Simulation summary

crystal & space group & theory & largest site-resolved magnetic moment [μB] & saturation magnetic polarisation J$_{s}$ [T] & lowest energy among non-FM spin configurations, referenced to FM [meV per magnetic atom] \\
\hline
Cu19O10 & P2/m & r2SCAN+U+rVV10 & 0.58 & 0.00 & -6.6 \\